Computed values

With DD-PBE0 on HSE06 geometries, we obtain for a H–C defect pair (Hᵢ–C_{B}) in c-boron nitride (charge +1, spin 1/2, about C3v symmetry, nucleus: H with 1 N at 1.04 Å and 1 C at 1.27 Å, part of the defect, 1.27 Å from the atom with the most spin) an A_iso(¹H) of -80.3 MHz, an electron–nuclear dipolar coupling A_dip of ¹H (A∥ = A_iso + 2A_dip) of 73.2 MHz and a spin density integrated over the atom's Voronoi cell of 0.110 electrons.